Simulation summary

Task: estimate the transition-state theory on rev-vdW-DF2//r²SCAN+rVV10 result for the reaction O-H* + HfCl4 → O-HfCl3* + HCl at a full inhibitor layer of aniline (bound by aniline → C6H6N* + H*; 1.4 per nm²) on dried a-SiO₂ substrate with strained Si exposed at the surface and free OH at 1.4 groups/nm² (1.45 nm² cell, gas at 10 Pa) (remark: not checked against measurements; one patch of a glass that a learned potential made; the slab has a lower form; with estimated vibrations).
Answer: Arrhenius activation energy for reaction from the adsorbed state (250 °C) 0.54 eV, lg(k/s⁻¹) for the reaction starting from the adsorbed state, 250 °C 7.9, base-10 logarithm of the reverse rate coefficient in s⁻¹ at 250 °C 8.4, Arrhenius activation energy for product desorption into the gas phase at 250 °C 0.35 eV, log10(k_des/s⁻¹) of the gaseous product at 250 °C 12.0 and log10 of the fraction of impinging molecules that react at 250 °C -1.5

Task: estimate the transition-state theory on rev-vdW-DF2//r²SCAN+rVV10 result for the reaction O-H* + HfCp(NMe2)3 → O-Hf(C5H5)(NMe2)2* + HNMe2 (HfCp(NMe2)3 = (cyclopentadienyl)tris(dimethylamido)hafnium) at a full inhibitor layer of benzenethiol (bound by PhSH + OH* → C6H5S* + H2O; 4.2 per nm²) on amorphous HfO₂ with 6.7 OH per 100 Å² of surface (1.19 nm² cell, gas at 10 Pa) (remark: not checked against measurements; a higher saddle may lie on the way; a surface atom is drawn up, over an unknown barrier; an unconfirmed saddle; one patch of a glass that a learned potential made; with estimated vibrations).
Answer: Arrhenius activation energy for reaction from the adsorbed state (250 °C) 3.31 eV, lg(k/s⁻¹) for the reaction starting from the adsorbed state, 250 °C -23.8 and log10 of the fraction of impinging molecules that react at 250 °C -36.9

Q: What does transition-state theory on ωB97M-V//r²SCAN+rVV10 give for the reaction [C5H7O2]* + HfCp(OMe)3 → OMe* + [C5H7O2]Hf(C5H5)(OMe)2 (HfCp(OMe)3 = (cyclopentadienyl)trimethoxohafnium) at a full inhibitor layer of acetylacetone (enol) (bound by Hacac + NH2* → C5H7O2* + NH3; 3.4 per nm²) on amorphous Si3N4 with 4.3 NH2 and 4.3 NH per nm² (1.16 nm² cell, gas at 10 Pa) (remark: not checked against measurements; from a constrained structure, not a true saddle; its edge-sharing tetrahedra may be unusually reactive; one patch of a glass that a learned potential made; the slab has a lower form; with estimated vibrations)?
A: The Arrhenius activation energy for reaction from the adsorbed state (250 °C) is 4.23 eV, the lg(k/s⁻¹) for the reaction starting from the adsorbed state, 250 °C is -31.8 and the log10 of the fraction of impinging molecules that react at 250 °C is -42.2.

Q: What does transition-state theory on r²SCAN+rVV10 give for the reaction AlMe2(OiPr) → AlMe(OiPr)* + Me* (AlMe2(OiPr) = isopropoxodimethylaluminium) at a full inhibitor layer of bis(dimethylamino)dimethylsilane (bound by SiMe2(NMe2)2 → SiC6H17N2* + ½ H2; 1.9 per nm²), less one molecule per cell, on Ru (0001), bare (1.57 nm² cell, gas at 10 Pa) (remark: not checked against measurements; from a constrained structure, not a true saddle; with estimated vibrations)?
A: The Arrhenius activation energy for reaction from the adsorbed state (250 °C) is 0.07 eV, the log₁₀ of the Arrhenius prefactor for the surface reaction starting from the adsorbed state, in s⁻¹, at 250 °C is 13.1, the lg(k/s⁻¹) for the reaction starting from the adsorbed state, 250 °C is 12.4, the base-10 logarithm of the reverse rate coefficient in s⁻¹ at 250 °C is 12.1 and the log10(forward TOF / s⁻¹) at 250 °C, without the back reaction is 4.3.

Task: estimate the transition-state theory on HSE06-D3(BJ)//r²SCAN+rVV10 result for the reaction O-H* + CoCp(CO)2 → O-Co(CO)2* + CpH (CoCp(CO)2 = dicarbonyl(cyclopentadienyl)cobalt) on amorphous Al₂O₃ with 7.2 OH per 100 Å² of surface (1.11 nm² cell, gas at 10 Pa) (remark: r2SCAN+rVV10 missed its lab check on sticking probabilities; includes a surface proton's move; one patch of a glass that a learned potential made; the slab has a lower form).
Answer: Arrhenius activation energy for reaction from the adsorbed state (250 °C) 1.48 eV and lg(k/s⁻¹) for the reaction starting from the adsorbed state, 250 °C -1.4

Task: estimate the transition-state theory on r²SCAN+rVV10 result for the reaction MoCl5 → MoCl4* + Cl* at a full inhibitor layer of butylphosphonic acid (bound by BuPO3H2 → PC4H10O3* + ½ H2; 5.4 per nm²) on bare W(110) (1.48 nm² cell, gas at 10 Pa) (remark: not checked against measurements; an unconfirmed saddle; each molecule is taken to wait as the bound ion; the adsorbed precursor is ionized, so this holds only at about one per cell; with estimated vibrations).
Answer: Arrhenius activation energy for reaction from the adsorbed state (400 °C) 1.05 eV, log₁₀ of the Arrhenius prefactor for the surface reaction starting from the adsorbed state, in s⁻¹, at 400 °C 11.4, lg(k/s⁻¹) for the reaction starting from the adsorbed state, 400 °C 3.5 and log10(forward TOF / s⁻¹) at 400 °C, without the back reaction 3.4

Q: What does transition-state theory on HSE06-D3(BJ)//r²SCAN+rVV10 give for the reaction O-[C3H9Si]* + Ti(NMe2)4 → O-Ti(NMe2)3* + [C3H9Si]NMe2 (Ti(NMe2)4 = tetrakis(dimethylamido)titanium) at a full inhibitor layer of (dimethylamino)trimethylsilane (bound by SiMe3(NMe2) + H* → SiC3H9* + C2H7N; 3.4 per nm²) on amorphous TiO₂ with 4.1 OH per 100 Å² of surface (1.46 nm² cell, gas at 10 Pa) (remark: not checked against measurements; an unconfirmed saddle; one patch of a glass that a learned potential made; with estimated vibrations)?
A: The Arrhenius activation energy for reaction from the adsorbed state (250 °C) is 2.46 eV, the lg(k/s⁻¹) for the reaction starting from the adsorbed state, 250 °C is -16.1, the base-10 logarithm of the reverse rate coefficient in s⁻¹ at 250 °C is 0.9 and the log10 of the fraction of impinging molecules that react at 250 °C is -29.2.